First-principles data

With rev-vdW-DF2, we obtain for W(CO)6 adsorbed on the bare (111) facet of Pd (intact molecule, surface coverage 0.95 nm^-2) (remark: at best metastable, as a reacted form is lower in r2SCAN+rVV10) a minimum W-Pd distance between adsorbate W and surface Pd of 2.83 Å.